Within DFT-PBEsol, LaAgZn2 (Fm-3m) is found to have a DOS within ~0.2 eV of E_F of 0.394 states/eV per atom and a Fermi velocity averaged over the Fermi surface of 4.822 10⁵ m/s. ScPdCu3Ni (R3m) was studied in LDA (VWN), where its DOS within ~0.2 eV of E_F equals 0.423 states/eV per atom. HfPd4Al3 (R-3m) (-1% biaxial strain parallel to (0001)) was studied in MS-B86bl, where its DOS within ~0.2 eV of E_F equals 0.478 states/eV per atom. Co3CuNi4 (Cm) (-1.5% biaxial strain parallel to (001)) was studied in DFT-PBEsol, where its DOS within ~0.2 eV of E_F equals 1.122 states/eV per atom, its near-E_F spin polarization equals -71.19 %, its largest atomic spin magnetic moment equals 1.707 Bohr magnetons, its E_strain equals 6.990 meV/atom and its average in-plane normal stress (+ tensile, − compressive) equals -7.356 GPa. Zr3Ti3Sn2Si (P-62m) was studied in DFT (r2SCAN), where its DOS within ~0.2 eV of E_F equals 0.515 states/eV per atom. Sr2IrPt3In4 (P-4m2) was studied in r2SCAN+SOC, where its DOS within ~0.2 eV of E_F equals 0.409 states/eV per atom. Within revTPSS, TiCu2Al (P6_3/mmc) (+0.75% biaxial strain parallel to (0001)) is found to have a DOS within ~0.2 eV of E_F of 0.423 states/eV per atom. Sc2CoGaGe (C2/m) was studied in hybrid DFT (HSE06), where its DOS within ~0.2 eV of E_F equals 0.393 states/eV per atom.